{"compound": "melt-quenched amorphous InGaZnO4 (quench rate 3 K/ps)", "system": "In atom (bonded to 6 O at 2.12 to 2.28 Å), pristine structure from quench run 2", "method": "r2SCAN with semicore states", "remark": "such values missed their lab check, which had only other elements; a learned potential made the glass; the sign means little, as η is near 1", "¹¹⁵In nuclear quadrupole coupling constant (C_Q) [MHz]": 156}